Simulation summary

Ta2NbVO10 (Pm) by DFT-PBEsol (remark: doubtful: the cell and its end members may not have kept one structure) → energy of mixing from TaNbO5 and TaVO5 in the Pmc21 structure 9.384 meV/atom